First-principles data

Calculations on Sr2SnI6 (space group C2/m) (+3% biaxial strain in the (001) plane) with HSE06+D3(BJ) (remark: without LO-TO splitting) yield a top optical phonon of 145 cm⁻¹.